First-principles data

| compound | space group | theory | calculated band gap [eV] |
|---|---|---|---|
| PbAl2O4 | Ama2 | HSE06 | 5.0 |